Simulation summary

rock-salt MgO with 1 Ba for Mg in 16 formula units, stress-free by HSE06 on r2SCAN+rVV10 geometries (remark: not checked against measurements) -> energy relative to 0.937 rock-salt MgO + 0.063 rock-salt BaO 298.8 meV per formula unit